Computed values

DFT (r2SCAN) run on amorphous InGaZnO₄ (a-InGaZnO₄), Ga atom (bonded to 5 O; to 4 O without the defect; 2.56 Å from the defect) at an O vacancy holding two H (charge +2; as one H on metal and a hydroxyl; the missing O was bonded to 1 In and 2 Ga; nearest metals Ga at 1.9 Å, Ga at 2.1 Å, In at 2.3 Å, Zn at 2.9 Å and Zn at 3.1 Å) (remark: not checked against measurements; a learned potential made the glass; includes a lasting rearrangement of the glass; without the cell's charged background, about 0.2 eV higher per unit of positive charge; with the core hole its sign may differ) finished: initial-state ΔBE(Ga 1s) vs. the Ga mean in the defect-free film = 0.13 eV, initial-state gallium 1s core-electron binding energy minus that of the same atom without the defect = 0.05 eV